First-principles data

BaAg2Te2 (Pnma)
functional: MPB, on r²SCAN with the gap of HSE06
shortest wavelength with anomalous dispersion in a waveguide: 984 nm

SrCaYRuO$_{6}$ (Pc)
functional: Meep, on r²SCAN with the gap of HSE06
365 nm extinction ratio as a wire-grid polarizer: 5.3 dB
WGP transmittance at 365 nm: 83 %

RbAgSn (I4/mmm)
functional: r2SCAN
D$_{calc}$: 5.18 g cm⁻³
energy relative to the most stable decomposition products: 62 meV per atom
cohesive energy per atom: 2.48 eV per atom
DOS at E$_{F}$: 0.18 per eV per atom

RaNb$_{7}$O$_{9}$ (P4/mmm)
functional: the bands' velocities (r²SCAN, with PBEsol's spin-orbit correction)
r²SCAN intraband plasma frequency with spin-orbit coupling correction, if any: 2.87 eV

Ag$_{2}$CdGeTe$_{4}$ (I$\bar{4}$)
functional: HSE06
smallest vertical energy difference, up to 5 eV, between the electron band and the next band near the conduction band edge in HSE06: 1.65 eV

LiTlSnO4 (Pmc21)
functional: HSE06
magnetic moment per atom: 0.00 Bohr magnetons per atom

Mg$_{3}$HgTe$_{4}$ (P$\bar{4}$3m)
functional: r²SCAN0
optical dielectric constant: 5.72
lowest optical phonon frequency at Γ: 36 cm-1
highest Γ-point phonon frequency including LO–TO splitting: 289 cm-1

MgHg$_{2}$Te$_{3}$ (Cc)
functional: r²SCAN+rVV10
r2SCAN phonon thermal conductivity in the a direction at 300 K from Boltzmann transport theory: 0.43 W/mK
phonon thermal conductivity along b at 300 K from r²SCAN Boltzmann transport calculations: 0.40 W/mK
r2SCAN BTE lattice thermal conductivity along c at 300 K: 0.50 W/mK
phonon mean-free-path at a normalised accumulated thermal conductivity of 0.5 at 300 K (Peierls–Boltzmann equation, r²SCAN): 21.2 nm
Tr(κ$_{L}$)/3 of the isotopically pure material at 300 K (BTE, r2SCAN functional): 0.44 W/mK
4-phonon to total scattering rate ratio for heat-carrying modes (phonon BTE, r2SCAN, 300 K): 36.0 %

Nb$_{8}$In (I4/mmm), (110)-oriented surface
functional: r2SCAN
γ$_{surf}$: 1.92 J m-2

Y$_{2}$Ni$_{7}$ (R$\bar{3}$m)
functional: r2SCAN
fraction of the positive contribution to thermal expansion canceled by modes with negative Grüneisen parameters at 300 K (r2SCAN): 0.00 %
r2SCAN full-QHA average linear CTE at 300 K: 11.6 ppm/K

In$_{3}$GeO$_{6}$ (Cmc2$_{1}$)
functional: r2SCAN
bulk elastic modulus: 143 GPa

spinel CuInSnS$_{4}$ (Imma)
functional: r2SCAN
cell volume per atom: 20.8 Å3/atom

BaAuZn$_{2}$Ge (I4mm)
functional: r2SCAN
phonon-limited resistivity at 300 K along the most conductive direction (r2SCAN): 19.57 μΩ-cm

Fe$_{3}$Ni$_{2}$ (I4/mmm)
functional: r²SCAN, at 300 K with vibrations
r2SCAN volume at 300 K including vibrational effects: 11.49 Å3/atom

Ca$_{2}$Si$_{5}$N$_{8}$ (Cc)
functional: DD-r²SCANH
smallest vertical gap relative to the band gap E$_{g}$, both from DD-r2SCANH: 0.22 eV

Sr5Ga6O14 (P21/c)
functional: r2SCAN
cell volume per atom: 14.5 Å3/atom